film of nickel germanide (101) on sodium oxide (111)
functional: r²SCAN+rVV10
shortest distance across: 1.86 Å
interface dipole: 3.18 eV

Y3Si5/silicon(110) metal-semiconductor junction, with segregated C
functional: r2SCAN meta-GGA
interface energy: 1.18 J/m²

film of strontium metavanadate (001) on indium monoselenide (0001) [P63/mmc]
functional: r²SCAN+rVV10
work of separation: 0.26 J/m²
shortest distance across: 3.07 Å
interface dipole: -0.03 eV

film of copper(111) on Sr3GaN3(0001)
functional: r²SCAN+rVV10
remark: this method failed a lab check: work of separation
work of separation: 1.35 J/m²

WB2 on AlN(10-10)
functional: r2SCAN meta-GGA
interface energy: 2.39 J/m²

R-3m Ba3V2O8(01-12) on R-3m Ba2NF(10-14)
functional: r²SCAN+rVV10 with HSE06 band edges
valence offset (film less substrate): -4.36 eV
conduction offset (film less substrate): -0.85 eV

crystalline IrNb–a-ZrO2 interface
functional: r2SCAN meta-GGA
remark: a learned potential made the glass
work function of the parted electrode: 4.327 eV
unrelaxed work of separation: 4.279 J/m²

gold(111)/orthorhombic perovskite-structured yttrium orthoaluminate (100) interface
functional: r²SCAN+rVV10 with HSE06 band edges
electron barrier: 3.95 eV